DFT results

1. fluorinated β-Ga2O3(010), with 11.6 F per nm², ligand transfer F* + AlCl(CH3)2 → Cl* + AlF(CH3)2, which hands Cl to a top Ga atom (originally bonded to 3 F and 2 O; already with 1 Cl in place of as many F), 1.37 nm² cell: RPBE//r²SCAN+rVV10 (remark: not checked against measurements; other bonds change too; the surface is metastable, as it has a lower form) E(adsorbed products) − E(separated reactants) -0.67 eV
2. otherwise clean germanium (001)-(2×1) surface, reaction H* + H* → H2(g) (recombinative desorption) at the two atoms of one dimer (Ge-H and Ge-H), periodic surface cell, 2.56 nm²: rev-vdW-DF2//r²SCAN+rVV10 (remark: not checked against measurements; other bonds change too; the surface rearranged as it relaxed) ΔE_rxn (separated products) 0.82 eV, reaction energy ΔE before by-product desorption, products adsorbed 0.76 eV, energy required to desorb the gaseous product 0.06 eV
3. surface reaction Mo(CH2CHCHCH2)2_ads → Mo(CH2CHCHCH2)(CH2CHCCH2)_ads + H_ads on single-crystal Mo(110): r²SCAN+rVV10//rev-vdW-DF2 (remark: this method puts whole depositions too far uphill) ΔEr (each adsorbed species calculated separately) -0.41 eV
4. amorphous WO3 surface bearing 4.1 OH groups per square nanometer, a model of the native oxide on W metal, reaction O-H* + Ru(EtCp)2 → O-Ru(EtCp)* + EtCpH (Ru(EtCp)2 = bis(ethylcyclopentadienyl)ruthenium) at a full inhibitor layer of acetic acid (bound by AcOH + OH* → C2H3O2* + H2O; 3.4 per nm²), less one molecule per cell,, simulation cell cross-section 1.46 nm²: HSE06-D3(BJ)//r²SCAN+rVV10 (remark: not checked against measurements; one patch of a glass that a learned potential made) energy of the adsorbed products relative to the separated reactants 0.33 eV
5. H atom transfer from adsorbed SiHF2 to the Si-terminated Mo3Si(110) surface, leaving SiF2*: r²SCAN+rVV10//rev-vdW-DF2 (remark: not checked against measurements) ΔEr (each adsorbed species calculated separately) 0.35 eV
6. the reaction CH2CHC* → CHCHC* + H* on Si-terminated PtSi(011) (axes b < a < c): rev-vdW-DF2 (remark: not checked against measurements) ΔEr (each adsorbed species calculated separately) 0.47 eV
7. H-covered Si(001)-2×1, strained by −1.5% in its plane, reaction H* + H* → H2(g) (recombinative desorption) at the two atoms of one dimer (Si-H and Si-H), 2.29 nm² cell: ωB97M-V//r²SCAN+rVV10 with a CCSD(T) cluster correction (remark: not checked against measurements) ΔE_rxn (separated products) 2.28 eV, reaction energy ΔE before by-product desorption, products adsorbed 2.22 eV, energy required to desorb the gaseous product 0.06 eV
8. cleavage of adsorbed NH2N into adsorbed NH2 and one N adatom on the (N,Ti)-terminated (100) face of TiN: optB88-vdW//rev-vdW-DF2 (remark: not checked against measurements) ΔEr (each adsorbed species calculated separately) -0.34 eV
9. bare ruthenium(0001), reaction [C5H7O2]* + MoCl5 → Cl* + [C5H7O2]MoCl4* at a full inhibitor layer of acetylacetone (enol) (bound by Hacac → C5H7O2* + ½ H2; 2.5 per nm²), simulation cell cross-section 1.57 nm²: rev-vdW-DF2//r²SCAN+rVV10 (remark: not checked against measurements) energy of the adsorbed products relative to the separated reactants -2.09 eV
10. reaction cyclo[CH(Si)CHCHCHCH]* → (Cp)* + Si* on Si-terminated IrSi(011) (axes b < a < c): rev-vdW-DF2 (remark: not checked against measurements) ΔEr (each adsorbed species calculated separately) 0.07 eV
11. bare copper(111), reaction [C4H9S]* + HfI4 → I* + [C4H9S]HfI3 at a full inhibitor layer of butanethiol (bound by BuSH → C4H9S* + ½ H2; 6.1 per nm²), less one molecule per cell,, simulation cell cross-section 1.48 nm²: rev-vdW-DF2//r²SCAN+rVV10 (remark: not checked against measurements; the separated products may be too high) overall energy change of reaction from isolated reactants to isolated products -0.11 eV
12. borophosphosilicate glass with three B and two P to 14 Si (modelled as Si28B6P4O75), reaction Si-O + H2O → Si-OH + H-O of one molecule with one Si-O bond, mean over 3 typical bonds: r²SCAN+rVV10 (remark: this method missed its lab check on reaction energies; the glass is a bond-switching model) reaction energy relative to the gas-phase molecule and the pristine glass (negative = exothermic) 0.23 eV